Computed values

Al,Ga-codoped t-ZrO$_2$ (P42/nmc) with 3.12% Al and 3.12% Ga on the cation sublattice and 1.56% of O sites vacant for charge compensation, σ = 0, single SQS configuration, Zr$_{30}$AlGaO$_{63}$
functional: PBEsol
remark: the same calculation in r2SCAN+rVV10 missed its lab check
energy relative to the polar orthorhombic Pca2_1 phase: -5.1 meV per formula unit

pristine Pt(111), one impact of a neutral 14.3 eV Xe atom, target at 0 K, bombarded at 45° to the normal, line of incidence 0.88 and 1.29 Å from two Pt atoms in the top surface plane
functional: r2SCAN molecular dynamics
remark: one trajectory, not a mean
final E$_k$(remaining atoms) at t = 314 fs: 2.58 eV
final ΔE$_{pot}$ (t = 314 fs): 3.37 eV
E$_{diss}$ (damping into the surrounding solid, end of the 314 fs run): 2.24 eV

loss of one H atom from adsorbed CH$_2$C(N)CH$_2$O to the Cu(111) surface, leaving CH$_2$C(N)CHO* and H*
functional: rev-vdW-DF2
remark: not checked against measurements
surface reaction energy ΔE, each adsorbate in its own cell: 0.03 eV

amorphous InGaZnO4 of low density (4.75 g/cm³), O atom (bonded to 3 Ga; 3.96 Å from the defect) at interstitial H (charge -1; as H on metal; nearest metals Ga at 1.5 Å, Ga at 3.2 Å and In at 4.0 Å)
functional: LAK on r2SCAN geometries
remark: such values missed their lab check; a learned potential made the glass; usually not the lowest form at this charge
¹⁷O quadrupole coupling constant (C_Q): 4.87 MHz

In-Ga-Zn oxide (amorphous, 10:1:1 metal atomic ratio), O atom (bonded to 3 In and 1 Zn; 3.20 Å from the defect) at interstitial H (charge -1; as a hydroxyl; nearest metals In at 2.6 Å, Zn at 2.6 Å, In at 2.7 Å, In at 2.8 Å and Zn at 2.9 Å)
functional: LAK on r2SCAN geometries
remark: such values missed their lab check; a learned potential made the glass; it may ionize in a larger cell; metals trap two of the electrons, and in HSE06 such forms are almost never as stable as charge +1
¹⁷O quadrupole coupling constant (C_Q): 3.15 MHz

aqueous cleavage of the In-O bond of In(OH)2(H2O)-OSn(OH)3 (a cluster model of an oxide of In, Ga, Zn or Sn, such as IGZO or ITO) by H2O2 (keeping its O-O bond), 3 additional explicit H₂O, etchant at 1 mol L⁻¹, path starting with binding of the new group at the metal center
functional: PBE0-D3(BJ)/SMD//B3LYP-D4
remark: this method missed its lab check; the metal has fewer neighbors than in many solids, so may react far more easily than its film; the metal may hold too few waters; ωB97M-V's barriers on metals are below measured ones; forms with a further bridge, which can be much lower, were left out
activation free energy at 25 °C (largest rise from the reactants or any earlier minimum): 34.8 kJ mol⁻¹
log10 k (Eyring, per bond, k in s⁻¹, 25 °C, 1 M etchant): 6.7

Er-doped monoclinic Hf$_{0.5}$Zr$_{0.5}$O$_2$ (P21/c) with Er on 6.25% of cation sites and charge-compensating vacancies on 1.56% of O sites, -2% biaxial strain relative to the polar phase's (001) plane, lowest-energy orientation for this phase, one Hf$_{15}$Zr$_{15}$Er$_2$O$_{63}$ SQS cell
functional: r2SCAN+rVV10
remark: not checked against measurements
min(a$_{pc}$, b$_{pc}$, c$_{pc}$): 4.953 Å
length of the middle pseudocubic axis: 5.155 Å
longest pseudocubic lattice parameter: 5.380 Å

isolated neutral Nb–Bi diatomic system, different orbitals for different spins, lowest state found
functional: scalar-relativistic r2SCAN
net unpaired electron count at an internuclear distance of 1 Å: 0.00
net unpaired electron count at an internuclear distance of 1.1 Å: 0.00
net unpaired electron count at an internuclear distance of 1.2 Å: 0.00
net unpaired electron count at an internuclear distance of 1.3 Å: 2
net unpaired electron count at an internuclear distance of 1.4 Å: 2
net unpaired electron count at an internuclear distance of 1.5 Å: 4

gas-phase reaction GeI4 → GeI3 + I
functional: ωB97M(2)//PBE0-D3(BJ)
bond dissociation enthalpy at 298 K: 226.5 kJ mol⁻¹

Ag (Fm$\bar{3}$m), unsupported Ø 1.31 nm nanowire with [111] axial orientation, made, 55 atoms/cell
functional: PBEsol on rescaled r2SCAN geometries
remark: not checked against measurements
E − E$_{bulk}$ per atom at 0 K: 0.396 eV per atom
excess energy normalized by the nominal surface area at 0 K: 1.23 J/m2

a-Si$_3$N$_4$ with 4.3 NH$_2$/nm² and 4.3 NH/nm², (1,3-cyclohexadiene)(p-cymene)ruthenium adsorbed on a full inhibitor layer of acetylacetone (enol) (bound by Hacac + NH2* → C5H7O2* + NH3; 3.4 per nm²), surface cell area 1.16 nm²
functional: transition-state theory on optB88-vdW//r2SCAN+rVV10
remark: not checked against measurements; one patch of a glass that a learned potential made; the slab has a lower form; with estimated vibrations
E$_a$(molecular desorption, 250 °C) in the Arrhenius rate law: 1.02 eV
log10 of the molecular desorption rate constant in s⁻¹ at 150 °C: 6.8
log10 of the molecular desorption rate constant in s⁻¹ at 250 °C: 9.1
log10 of the molecular desorption rate constant in s⁻¹ at 350 °C: 10.7

BPSG (Si$_{28}$B$_6$P$_4$O$_{75}$ model, Si:B:P = 14:3:2), reaction B-O + HF → B-F + H-O of one molecule with one B-O bond, in the product formed at one bond taken as typical, 1.36 Å long, attacked B 3-fold coordinated by O, leaving O attached to 1 B and 1 Si at 127° from the bond
functional: r2SCAN+rVV10
remark: the glass is a bond-switching model; the attacked bond doesn't fully break
Bader charge on B at the site of attack: 2.46 e
Bader charge q(O) of the leaving atom: -1.49 e
net atomic charge of the molecule's F from Bader analysis: -0.86 e
partial charge (Bader) on the transferred H: 0.69 e